{"formula": "SrK₃F₇", "sg": "Cm, #8", "xc": "r²SCAN", "formation energy [eV per atom]": -2.7}
{"formula": "PtCoV₆", "sg": "Pm3̄, #200", "xc": "r²SCAN", "formation energy [eV per atom]": -0.3}
{"formula": "Cr₅B₂As", "sg": "I4/mcm, #140", "xc": "r²SCAN", "formation energy [eV per atom]": -0.2}
{"formula": "In₃Pt₂Ba₃", "sg": "Cmcm, #63", "xc": "r²SCAN", "formation energy [eV per atom]": -0.7}
{"formula": "InAgGeSe₄", "sg": "I4̄, #82", "xc": "r²SCAN+rVV10", "formation energy [eV per atom]": -0.4}
{"formula": "Ga₃Nb₂Hf₄C₃", "sg": "C2/c, #15", "xc": "r²SCAN", "formation energy [eV per atom]": -0.8}
{"formula": "PdSr₈Ba₂", "sg": "P1̄, #2", "xc": "r²SCAN", "formation energy [eV per atom]": -0.1}
{"formula": "CrV₁₄", "sg": "P4₂/mnm, #136", "xc": "r²SCAN", "formation energy [eV per atom]": 0.0}